DFT results

We ran r²SCAN on S at an interstitial site (S<sub>i</sub>) in gold dialuminide (Fm-3m) (most stable site, S takes a site of Au and pushes that atom out, S next to 4 Al, host Au displaced off the lattice sites) and found that its lowest of the three local vibrational mode energies of S (host atoms fixed) is 25 meV, its S LVM energy (middle of 3 modes, fixed host) is 25 meV and its highest of the three localised-mode energies of sulfur (frozen host) is 27 meV. When S<sub>i</sub> migration in wolfram (Pm-3n) (at the highest saddle for diffusion in three dimensions, S next to 5 W) is calculated with r²SCAN, the ħω of S (softer of two modes perpendicular to the path, fixed host) is 39 meV and the vibrational quantum of S for the higher of two modes orthogonal to the reaction coordinate (rigid host) is 79 meV.